## triclinic Sc₁₇TiMo₃O₃₆ [#1]
r²SCAN results
remark: the magnetic order is undecided
net magnetization: 0.02 μB per atom

## tetragonal Cs₂SrF₄ [#139]
HSE results
theoretical VBM–CBM gap: 7.68 eV

## TiGeSi [Cmcm], (151) surface
r²SCAN results
workfunction: 4.41 eV

## PbZr2O2 [I4/mmm]
r2SCAN+rVV10 results
E_f: -2.33 eV atom⁻¹

## tetragonal La₄SiO₂ [#139], (110) face
r²SCAN results
surface energy: 0.65 J/m²

## triclinic CuZr₁₅O₃₂ [#1]
r²SCAN results
net magnetization: 0.00 μB per atom

## tetragonal NiPdTe [#129], (001) face, non-spin-polarized
r²SCAN results
surface energy: 0.45 J/m²

## monoclinic LiScCr₂O₈ [#12]
r2SCAN+U results
net magnetization: 0.00 μB per atom

## monoclinic Ni₁₃Ga₉ [#12]
r²SCAN results
modulus of rigidity: 74 GPa
Young's modulus: 194 GPa

## double perovskite NaLaMgWO₆ [#12]
DD-RSH-CAM with spin-orbit coupling results
theoretical excess of the smallest direct bandgap over the fundamental bandgap at the DD-RSH-CAM level: 0.05 eV

## tetragonal LiBeP [#129]
r²SCAN results
lowest E_f (antisite pair): 1.85 eV

## monoclinic Se₂O₅ [#14], (100) face
r2SCAN+rVV10 results
ionisation energy: 8.53 eV

## orthorhombic CdInAlO₄ [#74]
HSE results
theoretical VBM–CBM gap: 3.06 eV

## RbVO3 [Pbcm], (101) surface
r2SCAN+rVV10 results
remark: perhaps lowered by a distortion
surface energy: 0.51 J/m²

## monoclinic Li₄MgHg [#11], (111) face
r²SCAN results
workfunction: 3.02 eV

## Mg2Cd3Se5 [I-4m2]
DD-r2SCANH with spin-orbit coupling results
excess of the smallest direct bandgap over the fundamental bandgap at the DD-r2SCANH level: 0.00 eV